First-principles data

a-InGaZnO4 (cooling rate 270 K/ps), O vacancy (charge +1; the missing O was bonded to 2 In and 1 Ga; nearest metals Ga at 1.3 Å, In at 2.3 Å, In at 3.0 Å, Zn at 3.1 Å and Zn at 3.6 Å)
functional: r2SCAN
remark: not checked against measurements; a learned potential made the glass; it may ionize in a larger cell; this form is never the stable one in HSE06
standard deviation of the whole ESR pattern from In, Ga and H hyperfine splittings: 126.6 mT
standard deviation of the whole ESR pattern from In, Ga and H hyperfine splittings (without the nucleus that adds most): 49.3 mT
participation ratio of the spin (as a share of a cell of about 170 atoms): 0.033